Computed values

[vdW-DF-cx] TiO2(B) in #12, (100) face, 11.6 Å film (remark: doubtful: a label or description may not fit the structure that was computed): theoretical direct gap Eg,dir = 1.999 eV; vs expt.: bulk TiO2 (anatase, I41/amd): smallest direct gap = 3.5 eV
[HSE06@PBE] tetragonal Cd2ZnS2Se in #119: theoretical direct gap Eg,dir = 1.977 eV